We ran r²SCAN+rVV10 on an inhibitor layer of dichlorodimethylsilane (bound by SiMe2Cl2 → SiC2H6Cl* + Cl*) on bare Cu(111) (1.48 nm² cell, 0.7 molecules per nm²) (remark: this layer may not form) and found that its work function is 4.68 eV.